Calculated properties

With LDA, we obtain for Sr2HfNbO6 (P4/mmm) a DOS near E$_{F}$ (about ±0.2 eV) of 0.254 states/eV per atom.

Calculations on Ag2Cu2Al (R3m) with PBEsol yield a DOS near E$_{F}$ (about ±0.2 eV) of 0.297 states/eV per atom.

Calculations on AuGa2 (Fm-3m) with WC yield a DOS near E$_{F}$ (about ±0.2 eV) of 0.327 states/eV per atom and a mean carrier speed at the Fermi energy of 11.23 10⁵ m/s.

Calculations on A15 Ta3Au (Pm-3n) (+3% biaxial strain in the (110) plane) with PBE yield a DOS near E$_{F}$ (about ±0.2 eV) of 1.333 states/eV per atom.

With PBEsol, we obtain for CoCu$_{2}$Ti (P4mm, tetragonal) (remark: doubtful) a DOS near E$_{F}$ (about ±0.2 eV) of 0.564 states/eV per atom.

With BLYP, we obtain for Ge$_{2}$Ga$_{2}$Te$_{5}$ (P$\bar{3}$m1, trigonal) ((0001) biaxial strain, ε = +1.2%) (remark: doubtful: the k-mesh, or the interpolation on it, may be too coarse) a DOS near E$_{F}$ (about ±0.2 eV) of 0.351 states/eV per atom.

Calculations on beta1-NiZn with PBE yield a DOS near E$_{F}$ (about ±0.2 eV) of 0.311 states/eV per atom and a mean carrier speed at the Fermi energy of 7.260 10⁵ m/s.

With PBEsol, we obtain for MoRh (P$\bar{6}$m2, hexagonal) (remark: doubtful: the run may have ended in a false, metastable or unconverged electronic or spin state) a DOS near E$_{F}$ (about ±0.2 eV) of 1.524 states/eV per atom and a mean carrier speed at the Fermi energy of 2.823 10⁵ m/s.

Calculations on NbMo (Pm-3m) with LDA yield a DOS near E$_{F}$ (about ±0.2 eV) of 0.553 states/eV per atom and a mean carrier speed at the Fermi energy of 8.887 10⁵ m/s.

With GFN1-xTB (tight binding), we obtain for Si5C3Ge2 (R3m) (at 1.5 GPa) a DOS near E$_{F}$ (about ±0.2 eV) of 0.328 states/eV per atom.

With r2SCAN+rVV10, we obtain for LaPt (Cmcm, orthorhombic) a DOS near E$_{F}$ (about ±0.2 eV) of 0.691 states/eV per atom and a mean carrier speed at the Fermi energy of 5.665 10⁵ m/s.

With rSCAN, we obtain for Hf2NbN3 (P-3m1) a DOS near E$_{F}$ (about ±0.2 eV) of 0.325 states/eV per atom.

With LDA, we obtain for AlB$_{3}$N$_{3}$As (P3m1, trigonal) (external pressure of 1 GPa) a DOS near E$_{F}$ (about ±0.2 eV) of 0.224 states/eV per atom.

In the lab, Fe0.5Ni0.5 (alloy, Fm-3m) shows an ordered moment of 2.54 μB (single crystal, for Fe, 300 K, disordered, neutron scattering). With optB86b-vdW, we obtain for NiFe (C2/m, monoclinic) a DOS near E$_{F}$ (about ±0.2 eV) of 0.940 states/eV per atom, a mean carrier speed at the Fermi energy of 2.644 10⁵ m/s, a spin polarization ratio near the Fermi energy of -54.82 % and a largest atomic spin magnetic moment of 2.476 Bohr magnetons.

Calculations on PbCdTe$_{2}$ (R$\bar{3}$m, rhombohedral) ((11$\bar{2}$0) biaxial strain, ε = +0.5%) with PBEsol yield a DOS near E$_{F}$ (about ±0.2 eV) of 0.136 states/eV per atom, a strain energy per atom of 0.298 meV per atom and a mean biaxial stress (tension positive) of 0.376 GPa.

Calculations on CuPO2 (P4mm) with PBEsol yield a DOS near E$_{F}$ (about ±0.2 eV) of 0.261 states/eV per atom and a mean carrier speed at the Fermi energy of 6.155 10⁵ m/s.

Calculations on MoRu (P$\bar{6}$m2, hexagonal) ((0001) biaxial strain, ε = -3.6%) with PBEsol yield a DOS near E$_{F}$ (about ±0.2 eV) of 0.757 states/eV per atom, a mean carrier speed at the Fermi energy of 6.065 10⁵ m/s, a strain energy per atom of 83.20 meV per atom and a mean biaxial stress (tension positive) of -27.64 GPa.

With r2SCAN, we obtain for InCoAu$_{2}$Sn$_{2}$ (Immm, orthorhombic) (remark: doubtful: it relaxed to a cell whose proportions differ from the given one's by over 8%) a DOS near E$_{F}$ (about ±0.2 eV) of 0.443 states/eV per atom, a spin polarization ratio near the Fermi energy of -14.37 % and a largest atomic spin magnetic moment of 1.633 Bohr magnetons.

Calculations on Ti$_{3}$Cr$_{2}$N$_{5}$ (C2/m, monoclinic) with PBE yield a DOS near E$_{F}$ (about ±0.2 eV) of 0.376 states/eV per atom, a spin polarization ratio near the Fermi energy of -9.81 % and a largest atomic spin magnetic moment of 2.380 Bohr magnetons.

Calculations on AuInO$_{2}$ (P3m1, trigonal) with PBEsol yield a DOS near E$_{F}$ (about ±0.2 eV) of 0.402 states/eV per atom and a mean carrier speed at the Fermi energy of 2.701 10⁵ m/s.

With r2SCAN, we obtain for TiSeN$_{2}$S (I$\bar{4}$m2, tetragonal) a DOS near E$_{F}$ (about ±0.2 eV) of 0.596 states/eV per atom.

Calculations on HfTe2 (P-3m1) with PBE+D3(BJ) yield a DOS near E$_{F}$ (about ±0.2 eV) of 0.297 states/eV per atom and a mean carrier speed at the Fermi energy of 5.122 10⁵ m/s.

With optB86b-vdW, we obtain for a sheet of HfPtS2Te2 a DOS near E$_{F}$ (about ±0.2 eV) of 0.298 states/eV per atom.

With LDA (VWN), we obtain for Sn$_{6}$PAs$_{3}$ (R$\bar{3}$m, rhombohedral) (remark: doubtful) a DOS near E$_{F}$ (about ±0.2 eV) of 0.266 states/eV per atom.

Calculations on a 2D sheet of TiSnTaSe$_{6}$ with optB88-vdW yield a DOS near E$_{F}$ (about ±0.2 eV) of 0.223 states/eV per atom.

With PBE, we obtain for AgCu$_{5}$Sb$_{2}$ (Amm2, orthorhombic) a DOS near E$_{F}$ (about ±0.2 eV) of 0.252 states/eV per atom.

Calculations on TiTaSi2 (P4/mmm) with LDA yield a DOS near E$_{F}$ (about ±0.2 eV) of 0.592 states/eV per atom and a mean carrier speed at the Fermi energy of 4.029 10⁵ m/s.

Calculations on SnMoTe4 (P-6m2) with LDA (VWN) yield a DOS near E$_{F}$ (about ±0.2 eV) of 0.397 states/eV per atom.

Calculations on InSbSe$_{2}$ (I4/mcm, tetragonal) with PBEsol (remark: doubtful) yield a DOS near E$_{F}$ (about ±0.2 eV) of 0.184 states/eV per atom.

With PBEsol, we obtain for Pt$_{3}$Al$_{4}$ (C2/m, monoclinic) a DOS near E$_{F}$ (about ±0.2 eV) of 0.387 states/eV per atom.

With PBE, we obtain for NbMoN$_{2}$ (P6$_{3}$/mmc, hexagonal) (uniaxial strain ε = +2.4% along [0001]) a DOS near E$_{F}$ (about ±0.2 eV) of 0.345 states/eV per atom, a strain energy per atom of 11.07 meV per atom and a tension-positive uniaxial stress of 14.28 GPa.

Calculations on cubic perovskite BaNbO$_{3}$ (applied [110]–[001] shear of +4.5%) with PBEsol yield a DOS near E$_{F}$ (about ±0.2 eV) of 0.246 states/eV per atom, a strain energy per atom of 6.847 meV per atom and a shear stress τ of 3.661 GPa.